crystal; case; theory; remark; result
a-HfO2 (6.7 OH/nm²); "band of the bend of OH bonded to two Hf (the highest in wavenumber of 5 such; one mode per cell) at the reacting site before the step O-H* + MoO2Cl2 → O-MoO2Cl* + HCl, cell area 1.2 nm²"; r2SCAN+rVV10; "not checked against measurements; one small patch, and a learned potential made the glass"; infrared intensity (per cell, field normal to the surface) 13 km/mol
hexagonal molybdenum ditelluride; Sc-on-Mo substitution (Sc_Mo); HSE; -; "distance from the Sc atom to its nearest neighbour, Te (charge 0) 2.81 Å; displacement of the Sc atom from the lattice site (charge 0) 0.01 Å; distance from the Sc atom to its nearest neighbour, Te (charge -1) 2.81 Å; displacement of the Sc atom from the lattice site (charge -1) 0.04 Å; distance from the Sc atom to its nearest neighbour, Te (charge -2) 2.81 Å; displacement of the Sc atom from the lattice site (charge -2) 0.05 Å"
GeO2 (amorphous); one Ar atom, at one cell's bottleneck, in a ring of 7 Ge and 7 O atoms, centred 2.11 Å from the nearest atom of the undisturbed glass, closest contact Ar to O 2.73 Å; r2SCAN+rVV10; "not checked against measurements; a learned potential made the glass"; "barrier to permeation (highest point of the easiest path through the glass, relative to the free gas) 0.74 eV; barrier to diffusion (highest point of the easiest path through the glass, relative to the lowest site) 0.97 eV; zero-point correction to the barrier to permeation 0.02 eV"
shorted capacitor with tetragonal (P42/nmc) HfO2(100) meeting the terminal N plane of TiN(111) at both interfaces; 8 cation planes, film clamped to the polar phase's lattice, pseudocubic indices, fourfold axis in-plane along the polar phase's long axis, rock-salt TiN strained to the film, abrupt single-domain model; PBEsol on r2SCAN+rVV10 geometries; "not checked against measurements; an electrode reconstructed"; out-of-plane electric field in the film (magnitude) 0.4 MV/cm